Computed values

Task: estimate the DD-PBE0 on HSE06 geometries result for the vacancy-O pair (V_Si–Oᵢ) in 4H-carborundum (4H, charge state -1, S = 1/2, hexagonal Si site, approximately Cs symmetry).
Answer: net spin on all the C atoms 0.88 electrons, net spin on all the O atoms 0.05 electrons and net spin on all the Si atoms 0.07 electrons